Simulation summary

Calculations on BCl3 on Cl-functionalized α-cristobalite SiO2(101) (4.9 Cl per nm²) (coverage 0.61 per nm², intact) with rev-vdW-DF2//r2SCAN+rVV10 (remark: not checked against measurements) yield a ΔE_ads (negative means binding) of -0.26 eV.